First-principles data

| Formula | Symmetry | Case | Functional | Result |
|---|---|---|---|---|
| Sc5Pd4Pt5ZnSn4 | P3m1 | (01-12) surface | DFT-r2SCAN | specific surface energy 1.4 J/m^2 |
| Ti2Au2AgLiO6 | C2 | - | DFT-r2SCAN | theoretical band gap 1.2 eV |
| LiTlAgInSe4 | I-4 | - | r2SCAN+rVV10 | ρ 5.72 g/cm^3; formation energy with respect to competing phases 21 meV atom⁻¹; cohesive energy 3.19 eV per atom |
| Sr4As2S | I-42d | - | DFT-r2SCAN | magnetic moment 0.0 μ_B/atom |
| TaNbPt4 | C2/m | - | DFT-r2SCAN | magnetic moment 0.0 μ_B/atom |
| GdAg7ZnSn3Te4Se8 | P1 | - | r2SCAN+rVV10 | ρ 6.12 g/cm^3; formation energy with respect to competing phases 98 meV atom⁻¹; cohesive energy 3.32 eV per atom |
| MoTa4C5 | I4/m | - | DFT-r2SCAN | cell volume per atom 11 Å3/atom |
| Ta5S2 | I4/mmm | - | DFT-r2SCAN | ρ 13.24 g/cm^3; formation energy with respect to competing phases 43 meV atom⁻¹; cohesive energy 7.12 eV per atom; total density of states (TDOS) at EF 0.44 per eV per atom |
| Gd25Rh53 | R3 | neutral Rh vacancy, Rh-rich | DFT-r2SCAN | energy of formation 0.2 eV |
| ReKN2 | Cmce | - | r2SCAN+rVV10 | B0 49 GPa |
| Ga2SbAsSe2 | P3m1 | - | DFT-r2SCAN | E_f -0.5 eV per atom |
| CdOHF | P212121 | - | DFT-r2SCAN | E_f -1.7 eV per atom |